Computed values

crystal, case, method, mean bond length from Co to the ligand's phosphoryl O [Å], mean bond length from Co to water [Å], number of hydrogen bonds donated to the outer waters, number of hydrogen bonds accepted from the outer waters
aqueous [Co(H2P2O7)(H2O)4], "octahedral, quartet, ligand bound by 2 phosphoryl O, protonated at phosphoryl O ×2; ligand, in any protonation state: pyrophosphate", B3LYP-D4/C-PCM with 12 explicit outer waters, 2.111, 2.145, 8, 6